According to HSE06, a neutral Sb vacancy in La5Ir2Sb [Fmmm] (32-atom cell, from the pure elements) (remark: doubtful: it includes the strain energy of another functional's geometry) has a defect formation energy of 3.51 eV.

According to HSE06, the neutral yttrium vacancy in Ge2 Mn2 Y1 [I4/mmm] (25 atoms per supercell, pure elements as reference) (remark: doubtful: it includes the strain energy of another functional's geometry) has a defect formation energy of 4.05 eV.

According to r2SCAN+SOC, a neutral S vacancy (site 5 of 5) in Zn6S5Se [Pm] (24-atom cell, from the pure elements) (remark: doubtful: it includes the strain energy of another functional's geometry) has a defect formation energy of 4.09 eV.

At the PBEsol level, neutral antisite Co on the Si sublattice (6-fold site) in Hf$_{3}$Co$_{4}$Si$_{4}$ [No. 71] (33-atom cell, chemical potentials of the pure elements) shows a defect formation energy of 2.78 eV.

At the PBEsol level, a neutral Cs interstitial in Cs2AgAs [Cmcm] (32-atom cell, from the pure elements) (remark: doubtful) shows a defect formation energy of 2.14 eV.

According to PET-MAD-S 1.6 (machine-learned potential), neutral antisite Ge on the Cu sublattice in TaCuGe$_{2}$ [No. 129] (32-atom cell, chemical potentials of the pure elements) has a defect formation energy of 1.79 eV.

At the PET-OMat-S (machine-learned potential) level, a neutral Zn vacancy (site 1 of 2) in Zn3GaAl12 [P4/mmm] (32-atom cell, from the pure elements) shows a defect formation energy of 0.53 eV.

At the PBEsol level, a neutral Sb vacancy (site 5 of 5) in In$_{6}$AsSb$_{5}$ [No. 5] (36-atom cell, chemical potentials of the pure elements) shows a defect formation energy of 2.31 eV.